## PdK2ClBr3 (Amm2, #38)
r2SCAN+SOC results
computed smallest direct gap: 1.383 eV

## HfTiSb (I4/mmm, #139)
PET-MAD-S 1.6 (machine-learned potential) results
volume: 20.8 Å³ per atom

## Al9Y2Sr (R-3m, #166)
DFT (PBEsol) results
volume: 19.9 Å³ per atom

## CdSiN2 (I-42d, #122), (001) plane strained biaxially by -2.25%
vdW-DF2 results
energy relative to the unstrained cell: 8.730 meV/atom
mean in-plane stress, positive in tension: -4.936 GPa